Crystal & Space group & Case & Method & Remark & Result \\
\hline
Lu3ScS4F4 & I4mm & - & r2SCAN & - & theoretical band gap 1.47 eV \\
WO3 & Pbcn & - & CHGNet 0.3.0 (machine-learned potential) & - & lowest optical phonon at the zone centre (negative if imaginary) 47.54 cm⁻¹ \\
ordered Hg$_{0.25}$Cd$_{0.75}$O & Pmmm & +1.5% [010] uniaxial strain & r2SCAN & - & lattice constant a 3.343 Å; lattice constant b 4.792 Å; lattice constant c 6.701 Å; density 9.310 g/cm³; mean distance to the nearest neighbour 2.348 Å; shortest distance from Hg to its first shell of neighbours 2.396 Å \\
Ca2NI & P63/mmc & +3% biaxial strain in the (10-10) plane & r2SCAN+D3(BJ)-ATM & - & theoretical smallest direct gap 2.768 eV \\
tetragonal VIr & - & - & r2SCAN & - & lowest optical phonon at the zone centre (negative if imaginary) 172.5 cm⁻¹ \\
Mg$_{2}$ScSn & P4/mmm & (001) in-plane biaxial strain of +2.4% & SG4 & without LO-TO splitting & top optical phonon 267 cm⁻¹ \\
Ga4N3P & Cm & on the lattice of Al4N3P & HSE06 & - & theoretical smallest direct gap 0.815 eV \\
Ba$_{2}$ZrTiN$_{4}$ & P4mm & (001) in-plane biaxial strain of -1.2% & MACE-MPA-0 (machine-learned potential) & without LO-TO splitting & top optical phonon 710 cm⁻¹ \\